Computed values

With HSE03, we obtain for manganese on the titanium site (Mn_Ti) (site 2 of 3) in trigonal titanium germanide Ti₁₀Ge₇ in No. 162 (1 in 20) a density of electronic states g(E) within roughly 0.4 eV on either side of the Fermi level of 0.497 states/eV per atom, an electron spin polarization in an energy window around EF of 1.86 %, a total magnetic moment per cell of 1.931 μ_B and a maximum site-projected spin moment of 3.968 μ_B.
Calculations on Sc3NiZn2 in Cmmm with HISS yield a calculated Eg of 0.00 eV.
With r²SCAN, we obtain for a neutral hydrogen interstitial (Hᵢ) in tetragonal Ni₆AuCu₂Sn₃ intermetallic in No. 139 (24-atom cell) a maximum host-atom displacement Δr_max of 0.215 Å.
With PET-OMat-S (machine-learned potential), we obtain for the (010) facet of orthorhombic Hf₆CoPd₂ intermetallic in No. 38 (13.7 Å film) a specific surface energy of 1.39 J m⁻².